Simulation summary

r2SCAN predicts that hexagonal Th3CoBe2Al3 (P-62m) has a volume per atom of 20 A^3/atom.